First-principles data

Crystal & Symmetry & Case & Functional & Remark & Result \\
\hline
orthorhombic platinum monogermanide(010) surface & - & 3.7 Å thick film & WC & - & density of states N(E) averaged over approximately EF ± 0.4 eV 0.364 states/eV per atom \\
CuAl3 & C2/m & neutral V_Cu defect, 48-atom supercell & r2SCAN & - & density of states N(E) averaged over approximately EF ± 0.4 eV 0.332 states/eV per atom \\
NbVC2 & R-3m & neutral Vac_V defect, 28-atom supercell & PBEsol & - & density of states N(E) averaged over approximately EF ± 0.4 eV 0.389 states/eV per atom \\
Hf2TaC3 & Immm & - & PBEsol & - & density of states N(E) averaged over approximately EF ± 0.4 eV 0.227 states/eV per atom \\
CeLaRu4 & F-43m & Ba substituting for Ce, 1 in 4 & LAK & - & density of states N(E) averaged over approximately EF ± 0.4 eV 1.202 states/eV per atom \\
Hf2TiC3 & P-3m1 & neutral Ti_Hf defect, 24-atom supercell & r2SCAN & - & density of states N(E) averaged over approximately EF ± 0.4 eV 0.130 states/eV per atom \\
Zr2W2C3 & R3m & - & LDA & - & density of states N(E) averaged over approximately EF ± 0.4 eV 0.382 states/eV per atom \\
CaCoAuAl9 & P-6m2 & neutral Co_i defect, 24-atom supercell & rSCAN & - & density of states N(E) averaged over approximately EF ± 0.4 eV 0.298 states/eV per atom \\
MoN & P63/mmc & neutral H interstitial, 32-atom cell & PBEsol & - & density of states N(E) averaged over approximately EF ± 0.4 eV 0.390 states/eV per atom \\
SnPtSe4 & P-3m1 & - & LDA & - & density of states N(E) averaged over approximately EF ± 0.4 eV 0.245 states/eV per atom \\
niobium monohydride & I4/mmm & - & optB88-vdW & - & density of states N(E) averaged over approximately EF ± 0.4 eV 0.523 states/eV per atom \\
SnGe9 & R3m & Ga_Sn defect, 1 out of 4 & vdW-DF-cx & - & density of states N(E) averaged over approximately EF ± 0.4 eV 0.078 states/eV per atom \\
Zr3Ti2Si3 & P6_3/mcm & - & r2SCAN & - & density of states N(E) averaged over approximately EF ± 0.4 eV 0.539 states/eV per atom \\
Si4GeC3 & P-43m & neutral Ge_Si defect, 32-atom supercell & SCAN & doubtful & density of states N(E) averaged over approximately EF ± 0.4 eV 0.094 states/eV per atom \\
Pd4GeSi3 & Pm & - & PBE & - & density of states N(E) averaged over approximately EF ± 0.4 eV 0.263 states/eV per atom \\
SnSiGe2S4Se4 & Pm & neutral V_S defect (next to 1 Ge and 2 Si), 24-atom supercell & LDA & doubtful & density of states N(E) averaged over approximately EF ± 0.4 eV 0.143 states/eV per atom \\
ZrNi2 & Fd-3m & - & r2SCAN & - & density of states N(E) averaged over approximately EF ± 0.4 eV 0.958 states/eV per atom \\
Si4SnGe3 & Pm-3m & - & PBEsol & - & density of states N(E) averaged over approximately EF ± 0.4 eV 0.557 states/eV per atom \\
Hf2Ta3C5 & R-3m & - & r2SCAN & - & density of states N(E) averaged over approximately EF ± 0.4 eV 0.251 states/eV per atom \\
pyrite-type platinum diantimonide & Pa-3 & - & PBE & - & density of states N(E) averaged over approximately EF ± 0.4 eV 0.200 states/eV per atom \\
Nb2MoSi6 & C222 & neutral V_Nb defect, 36-atom supercell & optB88-vdW & - & density of states N(E) averaged over approximately EF ± 0.4 eV 0.297 states/eV per atom \\
HfTiGe2Si2 & F222 & Zr_Ti defect, 1 out of 6 & r2SCAN & - & density of states N(E) averaged over approximately EF ± 0.4 eV 0.324 states/eV per atom \\
GeSSe & P-3m1 & - & LDA & - & density of states N(E) averaged over approximately EF ± 0.4 eV 0.203 states/eV per atom \\
Nb3B2 & P4/mbm & - & PBEsol & - & density of states N(E) averaged over approximately EF ± 0.4 eV 0.308 states/eV per atom \\
B2 LiMg & Pm-3m & - & PBEsol & - & density of states N(E) averaged over approximately EF ± 0.4 eV 0.415 states/eV per atom; shear modulus (VRH average) 17.32 GPa; Young's modulus E in the Hill approximation 42.68 GPa; isotropic Poisson ratio (VRH) 0.232; longitudinal wave velocity of the polycrystalline aggregate 6.178 km s⁻¹; vt (polycrystal) 3.648 km s⁻¹ \\
Sn3CGe2 & P3m1 & - & PBE & - & density of states N(E) averaged over approximately EF ± 0.4 eV 0.167 states/eV per atom \\
hexagonal molybdenum phosphide & - & Se_P defect, -0.8% equibiaxial strain parallel to (0001), Se doping level 5.56% & PBEsol & - & density of states N(E) averaged over approximately EF ± 0.4 eV 0.380 states/eV per atom \\
Ti2ZrVGe2Si6 & C222 & - & r2SCAN & - & density of states N(E) averaged over approximately EF ± 0.4 eV 0.328 states/eV per atom; ΔE_mix vs. C222 TiVGeSi3 and C222 TiZrGeSi3 11.75 meV/atom \\
Pt3NiSi4 & P21/m & Cu substituting for Si (next to 1 Ni, 5 Pt and 2 Si), 12.5% Cu & rev-vdW-DF2 & - & density of states N(E) averaged over approximately EF ± 0.4 eV 0.274 states/eV per atom \\
Ti3VCo8Sn4 & Pm-3m & - & WC & - & density of states N(E) averaged over approximately EF ± 0.4 eV 0.732 states/eV per atom; spin polarisation near the Fermi level -1.02 %; maximum local spin moment 1.005 Bohr magnetons \\
HfZr2TiSi4 & Pm & Nb_Zr defect (site 1 of 2), 25% Nb doping & PBE & - & density of states N(E) averaged over approximately EF ± 0.4 eV 0.377 states/eV per atom \\
NaSb2 & Fd-3m & neutral Na_Sb defect, 48-atom supercell & PBEsol & doubtful & density of states N(E) averaged over approximately EF ± 0.4 eV 0.238 states/eV per atom \\